Simulation summary

Within r2SCAN meta-GGA, the (Ga<sub>Al</sub>–Ga<sub>Al</sub>) defect complex in sapphire (Al<sub>2</sub>O<sub>3</sub>) (charge 0, atom: O with 2 Al at 1.85 Å and 2 Ga at 2.05 Å, 2.0 Å from the defect) is found to have a net Bader charge on O in the ground state of -1.54 e and an O Bader charge variation ΔQ with respect to the perfect lattice of 0.14 e.
A surface Rh atom (bonded to 9 Rh, and to W of the adsorbate; 0.1 Å above the adsorbate-free surface's top heavy atom; one of 2 alike) beside the adsorbed product of the step WCl4* → WCl3* + Cl* (earlier: WCl5 dissociates at its bond to Cl) on bare Rh(111) (coverage 1.01 per nm²) was studied in PBEsol ΔSCF on r2SCAN+rVV10 geometries (remark: its lab check passed, but had no case like this; the product may have lower forms), where its Rh 3d5/2 BE (vs. E<sub>F</sub>, one-point calibration to experiment) equals 307.18 eV and its Rh 3d5/2 binding energy shift relative to the substrate peak equals -0.04 eV.
An F atom (bonded to Cl; F-Cl 1.66 Å) of intact adsorbed ClF3 on surface-fluorinated monoclinic HfO<sub>2</sub>(001) bearing 7.6 bridging fluorine atoms per square nanometer (at a coverage of 0.95/nm²) was studied in r2SCAN on r2SCAN+rVV10 geometries (remark: one of several forms of this termination; the surface is metastable, as it has a lower form; at best metastable, as a reacted form is lower), where its F Bader charge (ground state) equals -0.42 e.
CdTe (F-43m) with I on 3.12% of the Te sites (4.5×10²⁰ cm⁻³) (periodic array of neutral dopants, at the undoped r2SCAN+rVV10 lattice, no spin-orbit coupling) was studied in HSE06 on r2SCAN geometries (remark: not checked against measurements), where its doping-induced valence band edge shift (aligned at the host cores) equals -0.060 eV, its VBM spectral weight equals 98 %, its I character of the VBM equals 0.8 %, its ΔE<sub>C</sub> on doping (host-core aligned) equals -0.090 eV, its unfolded spectral weight of the conduction band minimum equals 100 % and its I contribution to the conduction band minimum equals 1.0 %.
SiH<sub>2</sub>CH<sub>3</sub> adsorbed on Si-terminated PtSi(011) (axes b < a < c) carrying 15.8 preadsorbed Si per nm² (lateral cell area: 1.58 nm²) was studied in RPBE//rev-vdW-DF2 (remark: the same calculation in rev-vdW-DF2 missed its lab check on clean surfaces; the surface itself rearranges; the layer rearranges into a lower form than its reference; the search may have missed a lower arrangement of the layer), where its ΔE<sub>f</sub> (vs. CH<sub>4</sub>(g), SiH<sub>4</sub>(g), H<sub>2</sub>(g)) equals -0.10 eV and its adsorption energy relative to that on the clean surface (positive = destabilized) equals 0.13 eV.
Within HSE06 hybrid DFT, Ti_Al near the a-Al<sub>2</sub>O<sub>3</sub>/a-InGa<sub>3</sub>Zn<sub>2</sub>O<sub>8</sub> interface (interface 1, depth 0.0 Å into a-InGa<sub>3</sub>Zn<sub>2</sub>O<sub>8</sub>, 5 oxygen neighbors) (remark: one site in one model) is found to have a total spin magnetization in charge state 0 of 1 Bohr magnetons, a shortest bond length of the Ti atom, to O, charge state 0 of 1.901 Å, an atomic charge of Ti in the intrinsic atomic orbital basis, charge state 0 of 1.40 e and a largest atomic Hirshfeld spin population, on Ti, charge state 0 of 0.82 Bohr magnetons.
The (Be<sub>Ga</sub>–H<sub>i</sub>) defect complex in beta-Ga<sub>2</sub>O<sub>3</sub> (#12) (charge +1, spin 1/2, on the Ga site with 4 O at a mean 1.84 Å, about C1 symmetry, nucleus: Be with 4 O at 1.58 to 1.79 Å, part of the defect, 1.73 Å from the atom with the most spin) was studied in PBEsol on HSE06 geometries, where its ⁹Be isotropic hyperfine interaction constant a equals 1.90 MHz, its ⁹Be anisotropic hyperfine parameter b (A∥ = a + 2b) equals -0.87 MHz, its ⁹Be quadrupole coupling constant equals -0.75 MHz and its Voronoi spin population of the atom equals -0.004 electrons.
A Ga atom (bonded to 4 O; 3.41 Å from the defect) at an O vacancy holding one H (charge +1; as H on metal; the missing O was bonded to 2 Ga and 1 Zn; nearest metals Ga at 1.8 Å, Zn at 2.1 Å, Ga at 2.7 Å, Ga at 3.6 Å and Ga at 3.6 Å) in a-GaZnO (Ga:Zn = 2:1) was studied in HSE06 on r2SCAN geometries (remark: such values missed their lab check; a learned potential made the glass), where its ⁷¹Ga QCC (C_Q) equals -11.8 MHz.
the solution-phase reaction Br2 + AlCl2(PH2)(H2O) → PH2Br + AlBrCl2(H2O) (solvent: water) (undissociated molecules at 1 mol/L in pure water, no explicit solvent) was studied in PBE0-D3(BJ)/SMD//B3LYP-D4 (remark: checked against only a few measurements), where its Gibbs free energy change for the reaction at 25 °C equals -221.3 kJ/mol.
Within ωB97M-V//r2SCAN+rVV10, the etch step SF4(g) → 2 F (each on 1 In) + SF2 (on 1 P) (SF4 breaking its S-F bond) on clean InP(110) surface (A = 1.47 nm² per surface cell) (remark: not checked against measurements; the saddle may be that of another motion) is found to have an E<sub>a</sub> from the initial state of the path of 0.16 eV, a transition-state energy relative to the separated reactants of -0.41 eV and an E<sub>a</sub>,rev of 1.04 eV.
The point defect Cd<sub>Si</sub> in 4H-SiC (#186) (4H polytype, charge +1, spin 3/2, on the hexagonal site of Si, about C3v symmetry, nucleus: Si with 4 C at 1.86 to 1.88 Å, 1.86 Å from the atom with the most spin, mean of 3 alike, the lower in isotropic coupling's size of 2 such) was studied in PBEsol on HSE06 geometries, where its Voronoi spin population of the atom equals 0.011 electrons.
Within r2SCAN meta-GGA, an O atom (bonded to 2 In and 1 Ga at 1.88 to 2.24 Å) in a-InGaO (In:Ga = 2:1) (pristine structure from quench run 6) (remark: such values missed their lab check; a learned potential made the glass) is found to have a C_Q (e²qQ/h) of ¹⁷O of 4.42 MHz and an EFG asymmetry parameter η of 0.81.